bare (0001) face of ruthenium, reaction [C4H9S]* + MoCl5 → Cl* + [C4H9S]MoCl4 at a full inhibitor layer of butanethiol (bound by BuSH → C4H9S* + ½ H2; 5.7 per nm²), 1.57 nm² slab cell, gas phase at 10 Pa
functional: transition-state theory on r2SCAN+rVV10
remark: not checked against measurements; each molecule is taken to wait as the bound ion; from a constrained structure, not a true saddle; the adsorbed precursor is ionized, so this holds only at about one per cell; the separated products may be too high; the top may be a constrained point on the way into the layer; with estimated vibrations
log10 of the net rate per site in s⁻¹ at 250 °C, for this reaction in the absence of competing ones: -8.7
log10 of the net rate per site in s⁻¹ at 400 °C, for this reaction in the absence of competing ones: -5.8
log10 of the net rate per site in s⁻¹ at 550 °C, for this reaction in the absence of competing ones: -4.9

gas-phase dissociative electron attachment e⁻ + Hf(NHMe)(OMe)3 → Hf(OMe)3 + NHMe⁻
functional: B2GP-PLYP-D3(BJ)//ωB97X-D3(BJ)
remark: not checked against measurements
thermodynamic threshold energy at 0 K: 3.83 eV

4H-SiC (P63mc), interstitial H, 4H polytype, charge 0, spin 1/2, about C3v symmetry
functional: PBEsol on HSE06 geometries
remark: this charge is never the stable one
summed spin population Σρ(C): 0.38 electrons
summed spin population Σρ(H): 0.42 electrons
summed spin population Σρ(Si): 0.21 electrons

amorphous phase of Al₃O₃N, one Ar atom, most favorable site in one cell, center to nearest glass atom 2.48 Å before insertion, shortest contact after insertion 2.71 Å for Ar–O
functional: rev-vdW-DF2 on r2SCAN+rVV10 geometries
remark: not checked against measurements; a learned potential made the glass
gas insertion energy E_ins (w.r.t. the free gas, negative for binding): 1.15 eV

the product complex of the gas-phase ligand exchange MoCl4 + Al(CH3)3 → Mo(CH3)Cl3 + Al(CH3)2Cl, triplet
functional: ωB97X-D3(BJ)
entropy change from the isolated reactants at 298 K and 1 bar: -167.4 J/(mol K)
length of the extra chlorine-aluminum bond connecting the two reaction partners: 2.34 Å
Mayer bond order for the additional inter-reactant Cl-Al bond: 0.51
net Hirshfeld charge on the first reactant moiety: -0.01 e
total spin population on the atoms of the first reactant: 1.96

Cu(100) (clean surface), ordered monolayer of the phosphonic acid C6H7O3P (R-PO(OH)2 → RPO3H* + ½ H2, R = phenyl), areal density 4.51 nm⁻², 2-molecule supercell
functional: optB88-vdW on rev-vdW-DF2 geometries
remark: not checked against measurements
ΔE_rxn per molecule (vs uncoated surface + gas, negative if favourable): -2.24 eV

Ga₂O₃ (amorphous), O atom (bonded to 3 Ga at 1.81 to 1.97 Å), melt-quench model no. 2, without defects
functional: DFT (r2SCAN)
remark: such values missed their lab check; a learned potential made the glass
nuclear quadrupole coupling constant C_Q of ¹⁷O: 5.33 MHz
quadrupolar asymmetry parameter η_Q: 0.08

bare Si(100) p(2×2) surface with tilted dimers, C atom (bonded to 3 H and C) of intact adsorbed EtOH, adsorption density 0.85 nm⁻²
functional: r2SCAN on r2SCAN+rVV10 geometries
atoms-in-molecules (AIM) charge on C in the ground state: 0.07 e
atoms-in-molecules (AIM) charge on C with the core vacancy present and its charge counted: -1.10 e
adsorbate Bader electron gain in the core-hole state (overstates charge transfer): 0.15

(CH₃)₃CNH₂(ads) on Mo(321)
functional: RPBE//rev-vdW-DF2
remark: the same calculation in rev-vdW-DF2 missed its lab check on binding energies
harmonic free energy of adsorption at 10 Pa and 200 °C: 0.72 eV
harmonic free energy of adsorption at 10 Pa and 300 °C: 0.99 eV
harmonic free energy of adsorption at 10 Pa and 400 °C: 1.25 eV

single interstitial Ca atom in a-SiO₂, E_F at midgap
functional: DD-PBE0 on r2SCAN geometries
remark: not checked against measurements; a learned potential made the glass
equilibrium charge state: 2 e

PtCl₂(CO)₂ + SiH₄ → Pt(SiH₃)Cl(CO)₂ + HCl silylation transition state in the gas phase, step 2 of the 2-step path with 2S+1 = 1
functional: ωB97X-D3(BJ)
H-Cl bond distance (bond that forms during the reaction): 1.73 Å
Mayer bond order of the new H–Cl bond made by the reaction: 0.39

Ta3AlC2 (P63/mmc)
functional: DFT-PBEsol
remark: not checked against measurements
specific Sharvin conductance, (0001) plane: 0.0936 ×10¹⁵ S/m²
specific Sharvin conductance, (10-10) plane: 0.113 ×10¹⁵ S/m²
specific Sharvin conductance, (11-20) plane: 0.113 ×10¹⁵ S/m²
specific Sharvin conductance, (10-11) plane: 0.112 ×10¹⁵ S/m²
average Sharvin conductance per unit area over all plane orientations: 0.108 ×10¹⁵ S/m²

amorphous In-Ga-Zn oxide (In:Ga:Zn = 5:1:3), Zn atom (bonded to 4 O; 2.94 Å from the defect) at interstitial H (charge -1; as H on metal; nearest metals Zn at 1.7 Å, Ga at 1.7 Å, Zn at 2.8 Å, Zn at 2.9 Å and Ga at 3.1 Å)
functional: HSE06 on r2SCAN geometries
remark: such values missed their lab check; a learned potential made the glass; usually not the lowest form at this charge; includes a lasting rearrangement of the glass
zinc-67 quadrupolar coupling C_Q: -24.0 MHz

corundum (aluminium oxide), O-site N next to H at an interstitial site, charge +1, spin 1/2, about C1 symmetry, nucleus: N with 1 H at 1.03 Å and 4 Al at 1.93 to 2.22 Å, part of the defect and with the most spin
functional: hybrid DFT (HSE06)
a_iso(¹⁴N): 17.7 MHz
dipolar hyperfine coupling T of ¹⁴N (A∥ = A_iso + 2T): 35.4 MHz
¹⁴N quadrupole coupling constant e²qQ/h: 4.87 MHz
electric field gradient asymmetry parameter: 0.72
site spin magnetisation (Voronoi-cell integration): 0.659 electrons
s contribution to the site's PAW-sphere spin magnetisation: 0.016 electrons

bare (110) face of tungsten, reaction Hf(OtBu)4 → C16H35HfO4* + H* (by C-H scission; Hf(OtBu)4 = tetrakis(tert-butoxo)hafnium) at a full inhibitor layer of trimethoxy(propyl)silane (bound by Si(nPr)(OMe)3 → SiC5H13O2* + CH2O* + ½ H2; 2.0 per nm²), less one molecule per cell,, 1.48 nm² supercell
functional: r2SCAN+rVV10
remark: not checked against measurements; the reference layer relaxed to a lower form
apparent activation energy relative to the separated reactants: -0.55 eV
activation energy E_a referenced to the adsorbed state: 0.75 eV
ΔE_TS, inhibited minus uninhibited surface, each at its best site: 2.36 eV
ΔE, separated reactants → adsorbed products: -2.00 eV

rock salt-type AlN:Zn,Si (8.33% Zn, 8.33% Si, relative to all cations), relaxed lattice parameters and positions (zero stress), one Al₄₀Zn₄Si₄N₄₈ SQS, no configurational averaging
functional: DFT (LDA)
remark: not checked against measurements
unit-cell dimension a: 4.021 Å

B-tantalum(V) oxide, Al at an interstitial site
functional: r2SCAN with HSE06 band edges + a polaron self-interaction correction
remark: a lower state may be missing; such peaks were too low in GaN
peak emission energy E_em for hole capture at charge +2 (if radiative): 3.22 eV

InGaZnO4 (P2/m), N on O's site next to Zn on Ga's site, Ga and Zn ordered in rows, charge +3, spin 1/2, on the O site with 1 Ga and 3 In at a mean 2.15 Å, about C1 symmetry, nucleus: Zn with 4 O at 1.94 to 2.19 Å, 3.01 Å from the atom with the most spin
functional: PBEsol on HSE06 geometries
eQV_zz/h (⁶⁷Zn): 27.9 MHz
site spin magnetisation (Voronoi-cell integration): 0.019 electrons

acac(ads) + HCOOH(ads) → Hacac(ads) + HCOO(ads) on Ni(111), Hacac: acetylacetone (enol), acac: acetylacetonate
functional: harmonic transition-state theory on r2SCAN+rVV10//rev-vdW-DF2
remark: the same calculation in rev-vdW-DF2 missed its lab check on barriers
200 °C forward rate constant per site at unit coverages, log10(k/s⁻¹): 13.0
300 °C forward rate constant per site at unit coverages, log10(k/s⁻¹): 13.1
400 °C forward rate constant per site at unit coverages, log10(k/s⁻¹): 13.1
lg(k_rev/s⁻¹) at 300 °C, site-normalised, unit coverages: 11.0

pair of neutral Ni and Ga atoms in vacuum, lowest-energy electronic solution found, interaction potential in units of the bare nucleus–nucleus Coulomb energy
functional: scalar-relativistic r2SCAN
remark: not checked against measurements
screening function of the repulsive pair potential at 0.6 Å: 0.0352
screening function of the repulsive pair potential at 0.7 Å: 0.0242
screening function of the repulsive pair potential at 0.8 Å: 0.0165
screening function of the repulsive pair potential at 0.9 Å: 0.0111
screening function of the repulsive pair potential at 1 Å: 0.00750
screening function of the repulsive pair potential at 1.1 Å: 0.00497

amorphous Si₃N₄ with 4.3 NH₂ and 4.3 NH per 100 Å² of surface, reaction AlH3(NMe3) → AlH3* + NMe3 (AlH3(NMe3) = trihydrido(trimethylamine)aluminium), 1.16 nm² slab cell, gas phase at 10 Pa
functional: transition-state theory on rev-vdW-DF2//r2SCAN+rVV10
remark: not checked against measurements; its edge-sharing tetrahedra may be unusually reactive; one patch of a glass that a learned potential made; the slab has a lower form
E_a,des of the gaseous product at 250 °C (Arrhenius): 0.39 eV
decadic logarithm of the rate constant for release of the gaseous product from the surface in s⁻¹ at 250 °C: 12.0

α-cristobalite SiO₂(101) surface with 4.9 single silanol groups per nm², band of the C-C stretch of CH3 bonded to C (mixed with the rock of CH3 bonded to C; 2 modes per cell) at the reacting site after the step O-H* + Mo(NtBu)2(NMe2)2 → O-Mo(NtBu)2(NMe2)* + HNMe2, cell area 1.6 nm²
functional: r2SCAN+rVV10
remark: the product may have lower forms
mean internuclear distance r of the bonds taking part in the stretch: 1.532 Å
bond-projected interatomic force constant in Cartesian coordinates: 16.0 eV/Å²
contrib. of named motion to band: 50 %

one Hf atom on a perfect, vacancy-free 1T-HfSe₂ ML sheet (freestanding), at the site where it adsorbs
functional: r2SCAN+rVV10
remark: this method missed its lab check
perpendicular distance from the mid-plane of the sheet: 2.45 Å

gas-phase reaction Cu(hfac)(vtms) → Cu(hfac) + vtms, hfac: hexafluoroacetylacetonate, vtms: vinyltrimethylsilane, SiC5H12
functional: r2SCAN+rVV10//PBE0-D3(BJ)
remark: not checked against measurements
reaction enthalpy at 298 K: 219.3 kJ/mol

reaction Mo(N(CH3)2)* → Mo* + N(CH3)2* on Si-terminated hexagonal MoSi2(10-11)
functional: optB88-vdW//rev-vdW-DF2
remark: this method puts whole depositions too far uphill
reaction energy with each species adsorbed separately: 0.43 eV

InAs (indium(III) arsenide) (F-43m, #216), Zn on In's site at the intrinsic stacking fault on (111), charge state -1
functional: r2SCAN (VASP)
net atomic charge of Zn from Bader analysis, site nearest the fault plane: 0.6 e
minimum Zn–As separation for the site nearest the fault plane: 2.490 Å
distance of the Zn atom from its nominal position when occupying the site nearest the fault plane: 0.00 Å
Q_Bader(Zn), far from the fault: 0.6 e
distance from Zn to its nearest As neighbor in the bulk-like region far from the fault: 2.488 Å
off-center displacement of Zn far from the fault: 0.00 Å

gaseous CoOBr2, name: dibromooxocobalt
functional: ωB97X-D3(BJ)
R_Co–O: 1.564 Å
Co–Br distance (center to ligand): 2.217 Å
θ(Br–Co–Br): 145 degrees
minimum Br-Co-O angle: 107 degrees
maximum bond angle θ(Br-Co-O): 108 degrees

amorphous gallium-zinc oxide (1:2 Ga:Zn), Zn atom (bonded to 4 O; 2.50 Å from the defect) at an O vacancy holding one H (charge +1; as H on metal; the missing O was bonded to 2 Ga and 1 Zn; nearest metals Ga at 1.8 Å, Zn at 1.9 Å, Zn at 2.5 Å, Ga at 3.2 Å and Zn at 3.6 Å)
functional: LAK on r2SCAN geometries
remark: such values missed their lab check; a learned potential made the glass; includes a lasting rearrangement of the glass
zinc-67 quadrupolar coupling C_Q: 21.4 MHz

SiO₂ on (110) silicon, O atom (bonded to 1 H at 0.99 Å and 2 Si at 1.74 to 1.88 Å; bonded to the added H; 1.0 Å into the amorphous SiO2 from the interface) at interstitial H (charge +1; 1.3 Å into the amorphous SiO2 from the interface) in a stack
functional: PBEsol ΔSCF on HSE06 geometries
remark: atoms' shifts narrowly missed their lab check; one small model of the interface
O 1s BE shift vs. the same atom without the defect: 2.86 eV
initial-state component of the O 1s CLS vs. the same atom in the defect-free cell: 2.74 eV
core-hole screening contribution to the O 1s shift with respect to the same atom in the absence of the defect: 0.12 eV

CaF₂ (calcium fluoride) (Fm-3m, #225), fluorite structure, uniaxial tension along [111], all other stress components relaxed
functional: DFT-PBEsol
remark: not checked against measurements; in r2SCAN an instability sets in before the peak
engineering tensile strain at peak stress: 15 %

H-terminated Si(001)-(2×1) except at the reaction site, reaction GeCl4(g) → GeCl3* + Cl* (dissociative adsorption) at the two atoms of one dimer (bare Ge and bare Ge), 2.36 nm² surface cell
functional: r2SCAN+rVV10
d(Ge-Ge) of the new bond, product: 2.43 Å
d(Cl-Ge) of the new bond, product: 2.18 Å

intermediate formed when CuI undergoes gas-phase ligand exchange with Al(CH₃)₃ to yield Cu(CH₃) and Al(CH₃)₂I, 2S+1 = 1, both reactant-side and product-side bonds present
functional: ωB97X-D3(BJ)
Al-I bond distance (bond that forms during the reaction): 2.81 Å
Mayer bond order of the new Al–I bond made by the reaction: 0.43